[r²SCAN+rVV10] a-SiO2 with an OH site density of 4.1 sites/nm², Mo(CO)6 adsorbed on a full inhibitor layer of methanesulfonic acid (bound by MeSO3H + OH* → CH3SO3* + H2O; 3.4 per nm²), less one molecule per cell,, 1.45 nm² surface unit cell (remark: one patch of a glass that a learned potential made; the slab has a lower form): d(O_ads–Si_surf), shortest = 3.35 Å, height of the precursor Mo atom above the topmost heavy atom of the undisturbed layer = 0.3 Å, q_Bader of the adsorbed molecule = -0.01 e
[transition-state theory on HSE06-D3(BJ)//r²SCAN+rVV10] Si(111) covered by 1 ML H (one per top Si atom), etch step (*Si)GeHF2 + H2O(g) → *SiH + GeHF2(OH)(g) (H2O breaking the last Ge-Si back bond), surface unit cell of 1.15 nm² (remark: r2SCAN+rVV10 missed its lab check on barriers): log10(rate/s⁻¹) per free site, from the gas at 1 Torr and 25 °C = -25.7, log10(rate/s⁻¹) per free site, from the gas at 1 Torr and 250 °C = -13.6, log10(rate/s⁻¹) per free site, from the gas at 1 Torr and 600 °C = -7.0, common logarithm of the elementary-step rate constant in s⁻¹ at 25 °C, referenced to the adsorbed state = -18.4, common logarithm of the elementary-step rate constant in s⁻¹ at 250 °C, referenced to the adsorbed state = -5.2